First-principles data

At the GGA-PBE level, tungsten digermanide (WGe2) (space group I4/mmm) shows an electronic density of states near the Fermi level (within about 0.4 eV) of 0.262 states/eV per atom.

At the MACE-MPA-0 (machine-learned potential) level, the (001) surface of CuSe2 (space group Pa-3) (12.1 Å film) shows a γ_surf of 0.15 J/m2.